1. AuAsP2Se7 (C2): PBE+D3(BJ) electron effective mass 0.39 m₀
2. AlInO₃(1 0 0) (C2/m), 6.3 Å thin film: PBEsol average nearest-neighbour interatomic distance 1.860 Å, film thickness t from the outermost nuclear positions 4.176 Å, separation of the closest pair of atoms 1.786 Å
3. AlIn₂AsSb₂(0 1 0) (Imm2), 19.8 Å thin film: HSE06@PBE computed bandgap energy 0.83 eV
4. MgZn2O3 (Immm), (001) surface, 4.5 Å film: PBEsol surface energy 1.89 J/m²